Computed values

Calculations on monoclinic HgAg2SiTe3Se (No. 8) (carriers: holes, per-atom: 0.05) with DFT (PBEsol) yield a superconducting critical temperature Tc at a hole concentration of 0.05 per atom of 0.0 K, a Tc (anisotropic, 0.05 holes/atom) of 0.1 K, a λ at 0.05 holes/atom of 0.36 and an Allen–Dynes logarithmic average frequency (0.05 holes/atom) of 4.8 meV.